Computed values

crystal & system & theory & remark & enthalpy relative to the separated reactants at 298 K [kJ/mol] \\
\hline
reactant complex of the gas-phase abstraction Ir(MeCp)(chd) + OH → Ir(cyclo[CH2CHCHCHCHCH])(MeCp) + H2O & doublet; chd: 1,3-cyclohexadiene & r2SCAN-D4//ωB97X-D3(BJ) & not checked against measurements & -147.8 \\
the reactant complex of the gas-phase protolysis WCl6 + N2H4 → W(NH2NH)Cl5 + HCl & singlet & ωB97M-V//ωB97X-D3(BJ) & not checked against measurements & -39.7 \\